DFT results

Compound & Space group & Case & Functional & Result \\
\hline
Ru & P63/mmc & solute Sn on the (0001) surface, unreconstructed, with the A step (close-packed, with a square microfacet), on the vicinal (01-19) surface with terraces 10.5 Å wide on average, between A and B steps in turn, one Sn per 8.1 Å of step, with Sn as an adatom on the terrace, in an fcc hollow & PBEsol & height h above the ideal (unrelaxed) terrace 2.17 angstrom; shortest tin-ruthenium distance 2.69 angstrom \\
Cu (copper) & Fm$\bar{3}$m & Cl adatom on the (111) surface, Cl adsorbed at a mid-terrace hcp site, coordinated to 3 terrace Cu atoms, on unreconstructed stepped (557) with 12.4 Å terraces and close-packed, square-microfacet A steps, one Cl every 7.6 Å along the step direction & PBEsol & height h above the ideal (unrelaxed) terrace 1.83 angstrom; shortest chlorine-copper distance 2.34 angstrom \\